DFT (r2SCAN) gives the (101) surface of Ba3GeO5 [P4/ncc] (ending in half a plane of O over O, O, Ba2O, O, Ba2Ge2, O, Ba2O, O, O, 2 O and O, from the bulk band edges) an electron affinity of 0.7 eV. hybrid DFT (HSE06) predicts that the (01-12) surface of TeO3 [R-3c] (ending in half a plane of O over O and Te, from the bulk band edges) has an electron affinity of 8.3 eV. r2SCAN+rVV10 predicts that a (101) slab of triclinic C$_3$H$_8$Cl$_5$N$_2$NaO$_2$Os [#2] (top layer H, then O, from the bulk band edges) has an electron affinity of 5.0 eV. r2SCAN+rVV10 gives a (11-20) slab of rhombohedral MgCdTeSe [#160] (top layer MgCdTeSe, then MgCdTeSe, from the bulk band edges) an electron affinity of 3.9 eV. DFT (r2SCAN) gives a (001) slab of monoclinic Sr$_3$Al$_2$P$_4$ [#15] (top layer half a layer of Sr, then AlP, from the bulk band edges) an electron affinity of 2.0 eV. r2SCAN+U gives a (011) slab of triclinic LaNiO$_2$(O$_2$) [#2] (top layer half a layer of O, then O and LaNi, from the bulk band edges) an electron affinity of 4.6 eV. hybrid DFT (HSE06) predicts that the (211) surface of cubic ZrO2 [Fm-3m] (ending in O (out of ZrO2) over ZrO (out of ZrO2) and ZrO2, from the bulk band edges) has an electron affinity of 3.7 eV. Experimentally, ZrO2 (phase not stated) has an electron affinity of 2.07 eV. hybrid DFT (HSE06) predicts that a (001) slab of orthorhombic La$_2$CrN$_4$ [#62] (top layer La, then 2 N, from the bulk band edges) has an electron affinity of 1.1 eV. DFT (r2SCAN) gives the (10-10) surface of BaZnO2 [P3121] (ending in O over BaZn, from the bulk band edges) an electron affinity of 1.6 eV. DFT (r2SCAN) predicts that a (10-11) slab of trigonal Ba$_2$H$_3$I [#164] (top layer half a layer of H, then H and Ba$_2$I, from the bulk band edges) has an electron affinity of 1.5 eV. r2SCAN+rVV10 gives a (001) slab of monoclinic Na$_2$O$_2$·8H$_2$O [#15] (top layer OH (out of O$_2$H$_3$), then O$_2$H$_3$, from the bulk band edges) an electron affinity of 0.7 eV. DFT (r2SCAN) predicts that a (001) slab of tetragonal SrCu$_2$O$_4$ [#88] (top layer half a layer of Cu, then 2 O, from the bulk band edges) has an electron affinity of 4.3 eV. r2SCAN+rVV10 predicts that a (100) slab of orthorhombic InGa$_2$Cl$_7$ [#33] (top layer Cl, then Cl, Cl and InGa, from the bulk band edges) has an electron affinity of 3.0 eV. r2SCAN+rVV10 predicts that a (100) slab of monoclinic Cd$_2$Sn$_2$SbP$_3$ [#5] (top layer half a layer of P, then Cd, from the bulk band edges) has an electron affinity of 4.7 eV. r2SCAN+rVV10 gives a (021) slab of orthorhombic CsSmMnSe$_3$ [#63] (top layer half a layer of Sm, then Se, from the bulk band edges) (remark: 4f levels left out) an electron affinity of 2.1 eV. r2SCAN+rVV10 gives a (010) slab of orthorhombic Ba$_5$In$_4$Te$_4$S$_7$ [#44] (top layer Te, then In, from the bulk band edges) an electron affinity of 3.8 eV.